Crystal	Space group	Case	Functional	Remark	Result
NH$_2$NH on the DMBD-covered Ru(10$\bar{1}$5) surface (1.2 DMBD nm⁻²)	-	1.69 nm² cell, dmbd: 2,3-dimethylbutadiene	RPBE//rev-vdW-DF2	the same calculation in rev-vdW-DF2 missed its lab check on clean surfaces	formation energy (reference species: NH$_3$(g), H$_2$(g)) 1.18 eV
Re_4 cluster on monolayer MoS$_2$	-	putative global minimum, unreacted with the surface	HSE06+D3(BJ)//r2SCAN+rVV10	the same calculation in r2SCAN+rVV10 missed its lab check; rests on an intact structure that is metastable against reacting with the surface	energy released per atom on forming the adsorbed cluster from free gas-phase atoms (positive if exothermic) 4.02 eV
the W adatom on Si-terminated C11b WSi2(101)	-	ideal cut, lowest-energy termination	RPBE	the same calculation in r2SCAN missed its lab check on pure metals' adatoms; uses lower magnetic states in which it wasn't relaxed; this ideal face wouldn't be stable in equilibrium; may not be converged with the cell's size	diffusion activation energy Q = E$_f$ + E$_m$ along [010], stoichiometric crystal at 300 °C 2.99 eV
a bilayer of PtSSe (Se-Pt-S from the bottom) on PtS2 in AbC BaC stacking	-	sites lettered from the bottom, anions in capitals, strained to a common lattice	r2SCAN+rVV10	not checked against measurements	VBM relative to the vacuum level above (at 0.23 of the way from Γ to K) -6.556 eV; projected weight of the highest-energy valence band state on layer 1 from the bottom 22 %; projected weight of the highest-energy valence band state on layer 2 from the bottom 78 %; E$_{CBM}$ − E$_{vac}$(top) at 0.50 of the way from Γ to M -5.376 eV; contribution of layer 1 from the bottom to the conduction band minimum 81 %; contribution of layer 2 from the bottom to the conduction band minimum 19 %
cubic sodium chloride (210) surface	Fm$\bar{3}$m	16.3 Å thick slab, stepped cleavage, 5.60 × 12.52 Å surface cell, Na atom 0.16 Å below the topmost atom	r2SCAN meta-GGA	-	q$_{Bader}$ 0.89 e; minimum Na-Cl distance 2.681 angstrom
hydroxylated α-cristobalite SiO$_2$(101) (single silanols, 4.9 OH/nm²)	-	band of the skeletal bend at CH bonded to two C and Hf (mixed with the skeletal bend at C bonded to three C and Hf; Hf-C stretch of C bonded to three C and Hf; the 3rd highest in wavenumber of 3 such; 2 modes per cell) at the reacting site after the step O-H* + Hf(MeCp)2Me(OMe) → O-Hf(MeCp)2Me* + MeOH, 1.6 nm² supercell	rev-vdW-DF2	not checked against measurements; the product may have lower forms	out-of-plane IR intensity per cell 1.4 km/mol
cubic ruthenium monosilicide	Pm$\bar{3}$m	[211] tensile deformation with full transverse and shear relaxation	r2SCAN meta-GGA	-	transverse strain along [01$\bar{1}$] at 1% tensile strain -0.3 %; transverse strain along [01$\bar{1}$] at 2.5% tensile strain -0.6 %; transverse strain along [01$\bar{1}$] at 5% tensile strain -1.2 %
monoclinic ZrO2	P21/c	Ge on Zr's site next to Ta on Zr's site, charge -1, atom: O with 1 Ta at 2.07 Å and 2 Zr at 2.15 to 2.17 Å, 2.1 Å from the defect	PBEsol ΔSCF on r2SCAN geometries	such values missed their lab check	O 1s core-level shift relative to the same site in the perfect crystal -0.53 eV; O 1s core-level shift with respect to the site-averaged pristine bulk value -0.31 eV